When YMnIr (space group Imma) is calculated with r2SCAN + SOC, the magnetic anisotropy constant is 1.88 MJ/m³ and the magnetic anisotropy energy is 0.63 meV per magnetic atom.